DFT results

formula & space group & case & method & remark & highest Γ-point phonon frequency [cm⁻¹] \\
\hline
Li2BaZrO4 & I-42m & - & MACE-MPA-0 (machine-learned potential) & without LO-TO splitting & 646 \\
Al2B3N5 & Imm2 & +2% biaxial strain in the (001) plane & GGA-PBEsol & without LO-TO splitting & 1026 \\
HfNi$_6$Ti & Cmmm & - & HSE & without LO-TO splitting & 252 \\
AgF$_2$K & P6$_3$/mmc & (11-20)-plane biaxial strain: -3% & r2SCAN+D3(BJ) & without LO-TO splitting & 366 \\